Computed values

compound & symmetry & system & functional & remark & result \\
\hline
AuNiPd$_2$ & #123 & - & HSE12s & doubtful: it relaxed to a cell whose proportions differ from the given one's by over 8% & electronic density of states near the Fermi level (within about 0.4 eV) 0.246 states/eV per atom; spin polarisation near the Fermi level -20.29 %; maximum local spin moment 1.692 μ_B \\
Mo$_3$S$_6$Se$_2$V & #156 & neutral antisite vanadium on the S sublattice (site 6 of 6), supercell size: 36 atoms & LDA & - & electronic density of states near the Fermi level (within about 0.4 eV) 0.399 states/eV per atom; spin polarisation near the Fermi level 2.87 %; net spin magnetisation per cell 5.371 μ_B; maximum local spin moment 2.399 μ_B \\
NiPdSb & #216 & Si dopant on a Sb site, 1 of 8 replaced & r2SCAN & - & electronic density of states near the Fermi level (within about 0.4 eV) 0.635 states/eV per atom \\
As$_3$GeTe$_4$Y$_8$ & #166 & Se dopant on a Te site (site 1 of 2), 1 of 8 replaced & SOGGA11 & - & electronic density of states near the Fermi level (within about 0.4 eV) 0.323 states/eV per atom \\